Simulation summary

The reaction PH3(g) + H* → PH2* + H2(g) (exchange with a surface group; the two bonds swap partners) at a surface Si atom on H-covered Si(001)-2×1 (slab model with a 2.36 nm² lateral cell) was studied in rev-vdW-DF2//r2SCAN+rVV10 (remark: not checked against measurements), where its energy of adsorption before reaction, with negative values for bound states equals -0.21 eV, its reaction energy after desorption of the gaseous product, relative to the separated reactants equals -0.31 eV, its reaction energy from separated reactants to adsorbed products, before desorption equals -0.35 eV and its energy required to desorb the gaseous product equals 0.04 eV. Within rev-vdW-DF2//r2SCAN+rVV10, the reaction O-HfCl3* + iPrOH → O-HfCl2(OiPr)* + HCl (co-reactant's ligand exchange; following O-H* + HfCl4 → O-HfCl3* + HCl; the grafted Hf is bonded to one O and one OH of the surface) on hydroxylated α-cristobalite SiO2(101) with 4.9 single silanols per nm² (slab model with a 1.63 nm² lateral cell) (remark: not checked against measurements) is found to have an energy of adsorption before reaction, with negative values for bound states of -1.12 eV, a reaction energy after desorption of the gaseous product, relative to the separated reactants of -0.01 eV, an energy of the separated products relative to the separated reactants, at the best site found of -0.12 eV, a reaction energy from separated reactants to adsorbed products, before desorption of -0.33 eV and an energy required to desorb the gaseous product of 0.32 eV. Within HSE06-D3(BJ)//r2SCAN+rVV10, the reaction Si3H8(g) + H* → SiH3* + Si2H6(g) (exchange with a surface group; the molecule's Si atom gives one of its own H atoms to the leaving group, and takes the surface's) at a surface Ge atom next to Ge on H-covered Si(001)-2×1 (slab model with a 2.36 nm² lateral cell) (remark: not checked against measurements) is found to have an energy of adsorption before reaction, with negative values for bound states of -0.66 eV, a reaction energy after desorption of the gaseous product, relative to the separated reactants of -0.43 eV, a reaction energy from separated reactants to adsorbed products, before desorption of -0.80 eV and an energy required to desorb the gaseous product of 0.37 eV.